DFT results

Crystal & Symmetry & Case & Theory & Remark & Surface energy per unit area [J m-2] \\
\hline
Ga$_4$CuMg$_2$ (214) & #123 & - & r²SCAN & - & 0.71 \\
CdKP$_3$ (110) & #19 & - & r²SCAN & perhaps lowered by a distortion & 0.36 \\
CaV2O6 & I4/mmm & (001) surface & r²SCAN & - & 0.04 \\
ilmenite-type nickel(II) titanate (01$\bar{1}$5) & - & - & r²SCAN & - & 1.22 \\
uzonite (tetraarsenic pentasulfide) & - & (011)-oriented surface & r2SCAN+rVV10 & - & 0.17 \\
BaThFe6Ir2Sb24 & R-3 & (10-11) surface, no spin & r²SCAN & - & 0.87 \\
Cs$_2$Te$_3$ (021) & #36 & - & r2SCAN+rVV10 & - & 0.26 \\
Al$_7$Ag$_2$ (0001) & #162 & - & r²SCAN & - & 0.76 \\